{"compound": "low-cristobalite SiO2 (101) facet terminated by single silanols at 4.9/nm²", "system": "O atom (in C10H24N3O3W; bonded to O and C) of the adsorbed product of the step O-W(NtBu)2(NMe2)* + O3 → O-W(NtBu)2(NMeCH2-OOOH)* (earlier: W(NtBu)2(NMe2)2 binds at O-H and loses NMe2 as HNMe2), adsorbate coverage of 0.61 per nm²", "method": "r2SCAN on r2SCAN+rVV10 geometries", "remark": "the product may have lower forms", "ground-state q_Bader(O) [e]": -0.54}
{"compound": "w-AlN", "system": "B on the Al site next to a N monovacancy, charge +1, Cs symmetry, local vibrational mode: the 2nd highest of 2", "method": "PBEsol at r2SCAN's lattice", "remark": "may lie within the host's longitudinal optical band", "harmonic frequency [cm⁻¹]": 961}
{"compound": "low-density amorphous InGaZnO4 (5.53 g/cm³)", "system": "O atom (of those within 4 Å) whose 1s level changes most at an O vacancy (charge 0)", "method": "LAK on r2SCAN geometries", "remark": "such values missed their lab check; a learned potential made the glass; some sites may ionize in a larger cell; some sites include a lasting rearrangement of the glass", "mean magnitude of the ¹⁷O quadrupolar coupling constant C_Q over 32 sites [MHz]": 4.06, "lower end of the range of ¹⁷O C_Q magnitudes across 32 sites [MHz]": 1.91, "greatest magnitude of C_Q = e²qQ/h for ¹⁷O among 32 sites [MHz]": 5.71, "1σ width of the distribution of oxygen-17 quadrupolar coupling (C_Q) magnitudes over 32 sites [MHz]": 0.89, "5-site mean of the magnitude of C_Q = eQV_zz/h for O-17 bound to 2 In and 1 Ga [MHz]": 4.48}
{"compound": "O_i near the a-Al2O3/a-InGa3Zn2O8 interface", "system": "0.2 Å from interface 1 inside amorphous Al2O3, coordinated by 1 Ga + 1 O in the +1 charge state and by 2 Ga + 1 Zn in the -2 state", "method": "DFT-HSE06", "remark": "one site in one model; shallow levels aren't counted; its depth differs with its charge", "equilibrium charge state for E_F = E_VBM of a-InGa3Zn2O8 [e]": 1, "stable charge state at the CBM of amorphous InGa3Zn2O8 [e]": -2}
{"compound": "amorphous-phase Y2Si2O7", "system": "reaction Si-O + NH3 → Si-NH2 + H-O of one molecule with one Si-O bond, at one 1.65 Å bond picked for a low product, with the attacked Si bonded to 4 O, and the leaving O to 1 Si and 2 Y at angles of 92° and 122° to the bond, in the product", "method": "r2SCAN+rVV10", "remark": "a learned potential made the glass; other bonds change too", "atoms-in-molecules (AIM) charge on the Si undergoing attack [e]": 3.18, "Bader charge on the leaving O atom [e]": -1.37, "Bader charge on the N atom of the molecule [e]": -1.73, "Bader charge on the transferred H atom [e]": 0.63}
{"compound": "Ni3Si", "space_group": "Pm-3m, #221", "system": "vacancy-assisted Ga migration, substituting for Ni, as a complex with a vacant Ni site", "method": "optB86b-vdW on r2SCAN geometries", "remark": "the same calculation in r2SCAN missed its lab check; an upper bound", "activation energy of diffusion at a fixed vacancy concentration [eV]": 0.76}
{"compound": "Pca2₁ ZrO2 with 6.25% Nd on cation sites, compensated by vacancies on 1.56% of O sites", "system": "(111) layer under equibiaxial strain of -2%, one Zr30Nd2O63 special quasi-random cell, domain-wall-free switching through Pbcm with oxygen displaced across the cation layers", "method": "r2SCAN+rVV10", "remark": "not checked against measurements", "ferroelectric switching barrier [meV per formula unit]": 113.1, "E_reversed − E_initial (dopants fixed in place) [meV per formula unit]": 9.8, "spontaneous polarization P_s (half the switched charge along c) [μC/cm2]": 64.5, "spontaneous polarisation normal to the film surface, P_s,⊥ [μC/cm2]": 38.5}
{"compound": "AlSb (F-43m) with 6.25% of the Al atoms replaced by Mg (1.1×10²¹ cm⁻³)", "system": "periodically arranged neutral impurities, cell dimensions from r2SCAN+rVV10 for the undoped crystal, no spin-orbit interaction", "method": "TASK on r2SCAN geometries", "remark": "the same calculation in HSE06 missed its lab check", "calculated doping-induced band gap change between the host-like band edges [eV]": -0.016}
{"compound": "short-circuited metal-insulator-metal stack (metal: W(110), insulator: wurtzite AlN(0001))", "system": "8 cation planes thick, bcc W strained to fit the film, abrupt single-domain model, polarized from bottom to top, with one N vacancy in the layer of cation plane 4 from the bottom, one per 42 Å², neutral cell, planes counted from the interface that the polarization points away from", "method": "r2SCAN+rVV10", "remark": "not checked against measurements", "plane-resolved DOS at E = E_F in cation plane no. 7 [per eV per cation]": 0.0038, "plane-resolved DOS at E = E_F in cation plane no. 8 [per eV per cation]": 0.019}
{"compound": "bare GaN(10-10)", "system": "C atom (bonded to H and 2 C; C-C 1.38 to 1.39 Å; one of 2 alike) of intact adsorbed pyridine, coverage 1.01 per nm²", "method": "HSE06 ΔSCF on r2SCAN+rVV10 geometries", "remark": "its lab check passed, but had no case like this; less sure, as electrons probably drifted into a level that the hole pulls down", "C 1s core-level binding energy (CLBE, from the surface's pre-adsorption vacuum level, aligned to one measured peak) [eV]": 291.09}
{"compound": "reaction (Cp)* → CHCHCHCHCH* on Al/Ru-terminated RuAl(110)", "method": "optB88-vdW//rev-vdW-DF2", "remark": "not checked against measurements", "surface reaction energy ΔE, each adsorbate in its own cell [eV]": 0.29}
{"compound": "third transition state in the aqueous cleavage of the In-As bond of In(OH)2(H2O)-AsH2 (a cluster model of InAs) by acetic acid", "system": "3 further explicit waters, etchant at 1 mol/L, a path on which the metal first binds the new group; at this point: In-As breaks", "method": "B3LYP-D4/C-PCM", "In–As distance to the leaving group [Å]": 3.620, "imaginary frequency (absolute value) [cm⁻¹]": 31}
{"compound": "monoclinic HfO2", "system": "Tc on the Hf site, charge -2, spin 1/2, about C1 symmetry, nucleus: O with 2 Hf at 2.00 to 2.03 Å and 1 Tc at 2.07 Å, 2.07 Å from the atom with the most spin", "method": "DFT-HSE06", "isotropic ¹⁷O hyperfine constant A_iso [MHz]": 1.67, "anisotropic ¹⁷O hyperfine coupling constant b (A∥ = a + 2b) [MHz]": -4.19, "e²qQ/h for ¹⁷O [MHz]": -1.77, "EFG asymmetry (V_xx − V_yy)/V_zz": 0.88, "spin-up minus spin-down electron count in the atom's Voronoi cell [electrons]": 0.029, "local p-channel spin population (PAW-sphere projection) [electrons]": 0.009}
{"compound": "the reaction AlHCl2* → AlHCl* + Cl* on Al-terminated Ni2Al3(10-11)", "method": "harmonic transition-state theory on RPBE//rev-vdW-DF2", "log10 of the forward rate coefficient in s⁻¹ at 200 °C": 9.3, "log10 of the forward rate coefficient in s⁻¹ at 300 °C": 9.9, "log10 of the forward rate coefficient in s⁻¹ at 400 °C": 10.3, "log10 of the site-normalized backward rate constant in s⁻¹ at unit coverages, 300 °C": 6.6, "reactive sticking coefficient at 300 °C (log10)": 0.0}
{"compound": "cluster of 5 Ir atoms on the bare monoclinic ZrO2(-111) surface", "system": "lowest-energy structure found, unreacted with the surface", "method": "DFT-PBEsol", "remark": "the same calculation in r2SCAN+rVV10 missed its lab check; rests on an intact structure that is metastable against reacting with the surface", "island binding energy per atom with respect to well-separated adatoms (> 0 if bound) [eV]": 2.03, "energy to remove one atom from the cluster as an isolated adatom [eV]": 2.53, "energy cost of dividing into two surface-bound clusters with 3 and 2 atoms [eV]": 3.07}
{"compound": "Hf segregated at the Σ3 (112)[1-10] symmetric tilt grain boundary in fcc Cu", "system": "solute on the Cu site 2.0 Å away from the interface plane, boundary area of 0.63 nm² per solute atom", "method": "DFT-r2SCAN", "remark": "this method missed its lab check", "segregation energy relative to a substitutional site in bulk Cu (negative = favorable segregation) [eV]": 0.07}
{"compound": "gaseous W(SiMe3)F5", "system": "name: pentafluoro(trimethylsilyl)tungsten", "method": "binary-encounter-Bethe (BEB) theory on G0W0 levels//ωB97X-D3(BJ)", "remark": "not checked against measurements", "10 eV total electron ionisation (EI) cross-section [Å²]": 0.0181, "12 eV total electron ionisation (EI) cross-section [Å²]": 0.303, "15 eV total electron ionisation (EI) cross-section [Å²]": 1.41, "20 eV total electron ionisation (EI) cross-section [Å²]": 5.76, "30 eV total electron ionisation (EI) cross-section [Å²]": 13.0, "50 eV total electron ionisation (EI) cross-section [Å²]": 19.6}
{"compound": "unpassivated Si(111) surface in the 2×2 adatom–rest-atom structure", "system": "N atom (bonded to 2 C, and to Si of the surface) of intact adsorbed pyridine, adsorbate coverage of 0.65 per nm²", "method": "r2SCAN ΔSCF on r2SCAN+rVV10 geometries", "remark": "not checked against measurements; the real surface's full reconstruction is left out", "nitrogen 1s core-level binding energy shift relative to N with 2 C neighbours in gaseous pyridine [eV]": -1.07, "initial-state part of the N 1s shift (relative to N bonded to 2 C in gaseous pyridine) [eV]": 1.42, "final-state (screening) part of the N 1s shift (relative to N bonded to 2 C in gaseous pyridine) [eV]": -2.49}
{"compound": "clean Ag(111)", "system": "etch step CCl4(g) → CCl3 (on 1 Ag) + Cl (on 3 Ag) (CCl4 breaking its C-Cl bond), in-plane supercell area: 1.15 nm2", "method": "r2SCAN+rVV10", "remark": "not checked against measurements", "ΔE_ads before reaction (negative if bound) [eV]": -0.54, "E(product) − E(separated reactants) [eV]": -1.92}
{"compound": "amorphous indium gallium zinc oxide with an atomic ratio of In:Ga:Zn = 1:3:6", "system": "O atom (bonded to 2 Ga and 1 Zn; 3.90 Å from the defect) at interstitial H (charge -1; as H on metal; nearest metals In at 1.8 Å, Zn at 1.9 Å, Zn at 2.5 Å, Zn at 3.0 Å and Zn at 3.0 Å)", "method": "DFT-r2SCAN", "remark": "not checked against measurements; a learned potential made the glass; usually not the lowest form at this charge; without the cell's charged background, about 0.2 eV higher per unit of positive charge; with the core hole its sign may differ", "initial-state ΔBE(O 1s) vs. the O mean in the defect-free film [eV]": -0.21, "initial-state O 1s core-level binding energy shift relative to the same atom in the defect-free structure [eV]": -0.04}
{"compound": "Sn at the Σ9 (114)[1-10] symmetric tilt grain boundary in fcc Rh", "system": "substituting for Rh, 0.82 solute atoms per nm²", "method": "LAK + Landauer transport", "remark": "the same calculation in r2SCAN missed its lab check on pure metals' clean boundaries; may not be converged", "impurity-induced excess boundary resistance (resistance × area) [fΩ m²]": 0.048, "specific resistance [fΩ m²]": 0.447, "average reflection probability R [%]": 51.7, "area-normalized Landauer conductance [×10¹⁵ S/m²]": 1.156}
{"compound": "Al4Sb3As", "space_group": "P-43m", "system": "interstitial C, an ordered alloy", "method": "DD-RSH-CAM", "d_NN(C–Al) at q = +1 [Å]": 1.95, "d_NN(C–Al) at q = 0 [Å]": 1.92, "d_NN(C–Al) at q = -1 [Å]": 1.98, "d_NN(C–Al) at q = -2 [Å]": 1.94}
{"compound": "the aqueous conversion of [Co(NH2OH)3(H2O)3]²⁺ (octahedral, quartet, ligand bound by 1 O on N and 2 amine N, protonated at O on N ×2 and amine N) to [Co(NH2OH)3(H2O)3]²⁺ (octahedral, doublet, ligand bound by 3 amine N, protonated at O on N ×3)", "system": "ligand, in any protonation state: hydroxylamine", "method": "PBE0-D3(BJ)/SMD//B3LYP-D4 with no outer waters", "remark": "not checked against measurements", "standard Gibbs free energy change at 25 °C [kJ mol⁻¹]": 49.3}
{"compound": "HfS2", "space_group": "P-3m1, #164", "system": "1T polytype, uniaxial tension along [2-1-10], all other stress components relaxed", "method": "r2SCAN+rVV10", "remark": "past the first instability in r2SCAN+rVV10", "minimum Hf–S distance at maximum stress among atoms that are neighbors in the unstrained crystal [Å]": 2.46, "d_max(Hf–S) at peak stress over pairs that are neighbors at zero strain [Å]": 2.75}
{"compound": "bare anatase TiO2(101)", "system": "etch step *OH + *OH → *O + H2O(g) (H2O forming from OH and a neighbouring OH; once the site has reacted with 2 HBr), 1.16 nm² cell", "method": "r2SCAN+rVV10", "remark": "the initial surface may have a lower form", "zero-point vibrational energy correction to the barrier [eV]": -0.06, "zero-point energy correction to ΔE_rxn, products separated [eV]": -0.06}
{"compound": "AlSb (F-43m) with 6.25% of the Sb atoms replaced by Si (1.1×10²¹ cm⁻³)", "system": "periodically arranged neutral impurities, cell dimensions from r2SCAN+rVV10 for the undoped crystal, no spin-orbit interaction", "method": "TASK on r2SCAN geometries", "remark": "the same calculation in HSE06 missed its lab check", "calculated doping-induced band gap change between the host-like band edges [eV]": -0.061}
{"compound": "zircon-type ZrSiO4", "system": "Si monovacancy, overall spin moment 2 μB when the defect charge is 0, 1 μB when it is -1", "method": "DD-r2SCAN", "remark": "the same atoms are lower as another defect; from an extrapolated curve; such barriers missed their lab check, and real ones can be far lower", "electron capture barrier E_b (classical, CCD, initial charge state q = 0) [eV]": 1.56, "hole capture barrier E_b (classical, CCD, initial charge state q = -1) [eV]": 0.63}
{"compound": "the reactant complex of the gas-phase ligand exchange Nb(CH3)F4 + Al(CH3)3 → Nb(CH3)2F3 + Al(CH3)2F", "system": "singlet", "method": "ωB97X-D3(BJ)", "r(Nb–F) of the scissile bond [Å]": 1.95, "Mayer bond order of the reaction's scissile Nb–F bond": 0.62, "r(Al–C) of the scissile bond [Å]": 1.98, "Mayer bond order of the reaction's scissile Al–C bond": 1.02, "Nb–C separation for the bond created by the reaction [Å]": 3.71, "MBO of the Nb–C bond that forms in the reaction": 0.04}
{"compound": "bare GaAs(110)", "system": "Co atom (bonded to 7 C, and to Ga of the surface) of intact adsorbed CoCp(CO)2, coverage 0.74 per nm²", "method": "r2SCAN+rVV10", "length of the shortest cobalt–carbon bond [Å]": 1.73, "distance from Co to its farthest bonded C neighbor [Å]": 2.10, "distance from adsorbate Co to the bonded surface Ga atom [Å]": 2.84, "perpendicular height above the outermost heavy atom of the adsorbate-free substrate [Å]": 2.5}
{"compound": "pristine Cu2O(111)", "system": "band of the Hf-Cl stretch of Cl bonded to Hf (mixed with the Cu-O stretch of O bonded to three Cu and Hf; one mode per cell) at the reacting site after the step HfCl4 → HfCl3* + Cl*, slab model with a cell area of 1.2 nm²", "method": "rev-vdW-DF2", "remark": "another termination may be more stable; the product may have lower forms", "average length of the stretching bonds [Å]": 2.355}
{"compound": "polar orthorhombic (Pca21) Hf0.5Zr0.5O2 with Mg on 6.25% of the cation sites and Nb on 12.5% of the cation sites", "system": "stress-free, one quasi-random Hf13Zr13Nb4Mg2O64 cell", "method": "DFT-r2SCAN", "tr(ε^S)/3 (static, relative)": 25.9, "ε_aa(0) at fixed strain, a being the long axis": 22.2, "strain-clamped static dielectric constant ε_bb": 27.9, "clamped static relative permittivity along the polar axis c": 27.6}
{"compound": "SiBrI3* → SiI3* + Br* on the Si-terminated (10-11) surface of hexagonal MoSi2", "method": "harmonic transition-state theory on r2SCAN+rVV10//rev-vdW-DF2", "remark": "the same calculation in rev-vdW-DF2 missed its lab check on barriers; the surface itself rearranges; an adsorbate has partly split", "log10 of the site-normalized backward rate constant in s⁻¹ at unit coverages, 300 °C": -9.2}